Simulation summary

pyrite-type SiP2 (Pa-3) was studied in r2SCAN with spin–orbit coupling (remark: The undoped crystal's own electrons and holes change the coefficient by 10 μV/K or more up to 10²¹ per cm³ at 300 K, up to 10²¹ at 600 K and up to 10²¹ at 900 K, and the second set's often at heavier doping and lower temperature too. Those values hang on the overlap, and on giving electrons and holes the same relaxation time. r2SCAN can close a real gap. HSE06 gives these bands no gap), where its undoped electrical conductivity over relaxation time at 300 K equals 160 ×10¹⁸ per Ω m s, its undoped electrical conductivity over relaxation time at 600 K equals 160 ×10¹⁸ per Ω m s and its undoped electrical conductivity over relaxation time at 900 K equals 160 ×10¹⁸ per Ω m s.
Within DFT-r2SCAN, LaY3Sc4O12 (Pm) is found to have a powder SHG coefficient of 0.35 pm/V, a maximum SHG coefficient d for parallel pump and harmonic polarizations of 0.79 pm/V and a nonlinear optical Miller delta δ_M of 0.009 pm/V.
Holes in ZnIn2Se4 (I-4) was studied in r2SCAN with spin–orbit coupling, where its thermopower S with 1e+18 carriers/cm³ at 600 K equals 629 μV/K, its thermopower S with 1e+19 carriers/cm³ at 600 K equals 432 μV/K, its thermopower S with 1e+20 carriers/cm³ at 600 K equals 246 μV/K and its thermopower S with 1e+21 carriers/cm³ at 600 K equals 104 μV/K.
Within r2SCAN+U+rVV10 and HSE06, C3H3LiMnO6 (P213) is found to have a single-crystal elastic constant C11 of 40.3 GPa, a single-crystal elastic constant C12 of 6.4 GPa and a single-crystal elastic constant C44 of 9.7 GPa.
cubic K2Sn2O3 was studied in DFT-r2SCAN, where its heat capacity per unit mass at constant volume and 298 K equals 0.425 kJ/(kg K).
Within DFT-r2SCAN, YHg (Pm-3m) is found to have a dω_max/dP of 3.7 cm-1/GPa, a −d ln ω_max/d ln V of 2.80, a minimum mode Grüneisen parameter γ_min (ω ≥ 50 cm-1) of 2.8 and a bulk modulus (K) of 73 GPa.
NiScAlO4 (Imma) was studied in r2SCAN+U and HSE06, where its wavenumber ν̃ of the most intense IR line equals 644 1/cm, its intensity of the strongest infrared line equals 884 km/mol, its total integrated IR intensity equals 5607 km/mol and its largest ω_LO among the polar modes equals 809 1/cm.
Nb2Co2AlBi (I-42d) was studied in DFT-r2SCAN, where its niobium phonon band centre equals 187 1/cm, its cobalt phonon band centre equals 230 1/cm, its aluminum phonon band centre equals 303 1/cm and its bismuth phonon band centre equals 123 1/cm.